crystal	functional	mean density of states in a window of roughly ±0.4 eV centred on EF [states/eV per atom]
orthorhombic molybdenum digermanide	HSE12	0.069